Simulation summary

Within LAK, Co3Ti3Ge2Si (P-62m, hexagonal) is found to have a theoretical bandgap of 0.00 eV. NiPtCoRu (Pmmm, orthorhombic) was studied in DFT-PBEsol, where its V/N equals 12.4 Å3/atom. ordered W0.5Mo0.5Si2 (C2/m, monoclinic) was studied in DFT (r2SCAN), where its DOS within ~0.2 eV of EF equals 0.070 states/eV per atom. AlGa5As6 (Pm, monoclinic) was studied in DFT-PBEsol, where its average of the 4 shortest interatomic distances from the As site equals 2.454 Å. Within DFT-PBEsol, NbYO4 (Cmmm, orthorhombic) (under 1.5 GPa) is found to have an a-axis length of 6.874 Å, a unit cell dimension b of 7.062 Å, a c of 3.210 Å, a theoretical density of 5.239 g/cm^3, an average nearest-neighbor distance of 2.014 Å and a shortest bond length from O to its first coordination sphere of 1.934 Å. When NbYO4 (C2/c) at ambient pressure is measured, the density is 5.52 g/cm³. glaserite-type K1.5Na0.5SeO4 was studied in SCAN, where its electron effective mass m* equals 0.56 m_e. Pb7S4Se3 (R-3m, rhombohedral) (R-3m-ordered, unlike-pair fraction 29%) was studied in AM05, where its V/N equals 27.0 Å3/atom. Within PET-OMat-S+D3(BJ) (machine-learned potential), Sc2YN3 (P-3m1, trigonal) (uniaxial strain ε = -2% along [0001]) is found to have a min. optical phonon freq. at Γ (imag. as negative) of 159.3 1/cm.